First-principles data

La2Pd3Cu2 (Cmcm) | r²SCAN | ε1 at 633 nm -0.80 | optical dielectric constant (imaginary part, 633 nm) 16
orthorhombic Sc₂AuSe (Cmcm) | r²SCAN | ε1 at 633 nm -0.90 | optical dielectric constant (imaginary part, 633 nm) 10
orthorhombic Ba₂Pd₂Au (Immm) | r²SCAN | ε1 at 633 nm 0.26 | optical dielectric constant (imaginary part, 633 nm) 13
hexagonal Sr₂PdAuP₂ (P6̄m2) | r²SCAN | ε1 at 633 nm 7.7 | optical dielectric constant (imaginary part, 633 nm) 5.7
hexagonal Zr₃Pd₂PtAl₃ (P6̄2m) | r²SCAN | ε1 at 633 nm 0.51 | optical dielectric constant (imaginary part, 633 nm) 26
monoclinic Zn₈Ga₂Al (C2/m) | r²SCAN | ε1 at 633 nm -25 | optical dielectric constant (imaginary part, 633 nm) 33
tetragonal SrScAs (I4/mmm) | r²SCAN+rVV10 | ε1 at 633 nm 5.6 | optical dielectric constant (imaginary part, 633 nm) 3.3
orthorhombic Sc₃Cu₉Ga₂ (Immm) | r²SCAN | ε1 at 633 nm -11 | optical dielectric constant (imaginary part, 633 nm) 13
trigonal BaSrCu₂Sb₂ (P3̄m1) | r²SCAN+rVV10 | ε1 at 633 nm 16 | optical dielectric constant (imaginary part, 633 nm) 19
tetragonal SrPtAl (P4/nmm) | r²SCAN | ε1 at 633 nm -1.1 | optical dielectric constant (imaginary part, 633 nm) 15
hexagonal Zr₁₀Sn₃Sb₃ (P6̄2m) | r²SCAN | ε1 at 633 nm 1.4 | optical dielectric constant (imaginary part, 633 nm) 18
orthorhombic Zr₃Rh₂PdZnIn₂ (Amm2) | r²SCAN | ε1 at 633 nm 5.4 | optical dielectric constant (imaginary part, 633 nm) 24